The reaction SiH3* → SiH2* + H* (decomposition of an adsorbed fragment; the group's H moves to a surface Si atom that is three or more bonds from its site) at the two atoms of one dimer (Si-SiH3 and Si-H) on otherwise clean Si(001)-2×1 with one C atom in the nearest like top site not bonded to the site (A = 2.36 nm² per surface cell) was studied in r²SCAN+rVV10 (remark: a bare dimer is flat rather than buckled in some state), where its length of the new H-Si bond in the product equals 1.49 Å.

Within r²SCAN+rVV10, one triplet O2 molecule in amorphous SiOCN with 11 at.% H (Si40O40N18C10H14 model) (at one cell's bottleneck, in a ring of 12 Si, 5 C, 4 N and 3 O atoms, centred 1.34 Å from the nearest atom of the undisturbed glass, closest contact O to H 2.14 Å, at the transition state) (remark: the glass is a bond-switching model; the search can miss sites where the gas takes an electron or reacts; the barrier is only a lower bound for its path) is found to have a Bader charge of the molecule of -0.05 e, a share of the free molecule's spin that stays on it of 0.98, a bond length in the molecule of 1.226 Å, a largest displacement of an atom of the glass of 1.21 Å and a strain energy of the glass of 0.37 eV.

Within RPBE on rescaled r²SCAN geometries, interstitial H paired with As substituting for Si in NiSi [#62] (MnP structure type, 96-site supercell model, r = 3.77 Å, 1 common host neighbor, H next to 3 Ni and 2 Si) (remark: not checked against measurements) is found to have a binding energy (positive if they attract) of -0.003 eV.

The C_O–Ti_Hf pair in HfZrO4 [#7] (polar orthorhombic phase, Hf and Zr in alternate (001) planes, charge -1, spin 1/2, on the O site with 2 Hf and 1 Zr at a mean 2.11 Å, about C1 symmetry, nucleus: O with 2 Hf at 2.04 to 2.15 Å and 1 Zr at 2.15 Å, 2.72 Å from the atom with the most spin) was studied in HSE (remark: this charge is never the stable one), where its net p spin on the atom (in its PAW sphere) equals 0.030 electrons.

The reaction O-H* + O-Ni(C5H5)* → (O)2Ni* + CpH (later ligand exchange; following O-H* + NiCp2 → O-Ni(C5H5)* + CpH; the grafted Ni is bonded to one O and one OH of the surface) on amorphous SiO2 with 4.1 OH per nm² (1.45 nm² cell) was studied in r²SCAN+rVV10 (remark: not checked against measurements; one patch of a glass that a learned potential made), where its reaction energy (to the separated products) equals 1.99 eV, its reaction energy (to the adsorbed products, before desorption) equals 0.65 eV and its desorption energy of the gaseous product equals 1.34 eV.

Within ωB97X-D3(BJ), gaseous Pt(CO)2(NMe3)⁺ (doublet, cation of: dicarbonyl(trimethylamine)platinum) is found to have a zero-point energy of 3.810 eV.

The H-S pair (interstitial H and S on Mo's site) in Mo [Im-3m] (108-site supercell, 2.18 Å apart, sharing no host neighbours, H beside 3 Mo) was studied in PBEsol on rescaled r²SCAN geometries (remark: not checked against measurements), where its binding energy (positive if they attract) equals 0.394 eV.

Within harmonic transition-state theory on r²SCAN+rVV10//rev-vdW-DF2, the reaction Ni(CH3N(CH3)CH2C(CH3)O)(dmap)* → Ni(dmap)* + CH3N(CH3)CH2C(CH3)O* on Al-terminated NiAl(100) (dmap: 1-dimethylamino-2-propoxide) (remark: the same calculation in rev-vdW-DF2 missed its lab check on barriers; an earlier saddle may be higher) is found to have a log10 of the backward rate constant in s⁻¹ (300 °C, per site at unit coverages) of -1.7.

Within RPBE//rev-vdW-DF2, HCO(a) → CH(a) + O(a) on the Ir(100) facet is found to have an activation barrier from the adsorbed reactant of 0.65 eV.

Within PBEsol ΔSCF on r²SCAN+rVV10 geometries, a surface Ti atom (bonded to 8 Si, and to Cl and Sn of the adsorbate; level with the adsorbate-free surface's top heavy atom; one of 2 alike) beside reacted SnCl4 (split into Cl2Sn (on Si and Ti) and 2 × Cl (on Ti)) on TiSi2(001) (Strukturbericht C54, clean surface) (coverage 0.64 × 10¹⁴ cm⁻²) (remark: its lab check passed, but had no case like this; the thin slab distorts; the surface is metastable, as it has a lower form; other products may be lower) is found to have a core-level Ti 2p3/2 binding-energy shift (relative to the substrate's own line) of 0.73 eV.

Within rev-vdW-DF2//r²SCAN+rVV10, a neutral As atom on Ge's site in Cl-covered Ge(110) (1.36 nm² cell) (remark: r2SCAN+rVV10 missed its lab check; includes the strain of a crowded layer; its electronic state is in doubt) is found to have a segregation energy from the sixth atomic layer to the third atomic layer (negative if favourable) of -0.13 eV.

Within RPBE, a Ga dangling bond back-bonded to three N atoms near the interface of SiO2 on the polar faces of Al0.25Ga0.75N (0.6 Å into the Al0.25Ga0.75N from interface 1, the metal face, (0001), of Al0.25Ga0.75N against SiO2, total charge 0, reaction: among the atoms of Ga-H + HF, a step that breaks Ga-H and F-H and forms Al-F and H-H) (remark: one path at one site in one model; an end point may not be fully relaxed; not checked against measurements) is found to have an energy of the final state relative to the neutral passivated site alone and HF in the gas of -0.62 eV.